Simulation summary

| compound | symmetry | method | result |
|---|---|---|---|
| Fe5Al2Si | I4/mmm | DFT-r2SCAN | E_f -0.16 eV atom⁻¹ |
| B3 calcium telluride | - | r2SCAN+rVV10 | shear elastic modulus 3.6 GPa; E-modulus 10.3 GPa |
| Sc3Te2Se2 | C2/m | the Boltzmann equation for a metal (on r2SCAN's electron-phonon coupling, with PBEsol's spin-orbit correction) | r2SCAN electron mean free path at 300 K, including any spin-orbit correction 8.0 nm; phonon-limited electrical resistivity at 300 K (r2SCAN, including any spin-orbit correction) 39.70 uOhm cm; electrical resistivity of a square nanowire 8 nm wide at 300 K (r2SCAN, with any SOC correction) 52.9 uOhm cm; Drude relaxation time at 300 K (r2SCAN, with any spin-orbit correction) 15.0 fs; ratio of the resistivity along the least conductive direction to that along the most conductive 1.80; phonon-limited electrical resistivity at 300 K in the lowest-resistivity direction 30.85 uOhm cm |
| monoclinic silver tellurite (Ag2TeO3) | P2_1/c | DFT-r2SCAN | r2SCAN high-frequency relative permittivity 5.28 |
| orthorhombic BiS3Sb | Pnma | HSE06+D3 | computed band gap 1.78 eV |
| tetragonal AsCd2I | I-42d | DFT-HSE06 | computed direct band gap 1.52 eV |
| antifluorite rubidium oxide | Fm-3m | Meep, on r2SCAN with the gap of HSE06 | wire grid polarizer contrast ratio at 193 nm 7.0 dB; wire-grid transmittance T at λ = 193 nm 64 % |
| monoclinic Ba2O8Ru3 | C2/m | DFT-r2SCAN | E_f -1.78 eV atom⁻¹ |